Computed values

When a C dangling bond (backed by three Si) with added OH near the interface of Al2O3 on 4H-SiC(0001) (1.0 Å deep in 4H-SiC, interface 2, C-face (000-1) 4H-SiC/Al2O3) is calculated with HISS (remark: one site in one model; the site was built around H, so may be tight; a lower structure may be missing; its depth differs with its charge; not checked against measurements), the binding energy (positive if bound) relative to a free OH radical (charge 0 before and after) is 3.56 eV and the binding energy (positive if bound) relative to a free OH radical (Fermi level at the VBM of 4H-SiC) is 3.56 eV.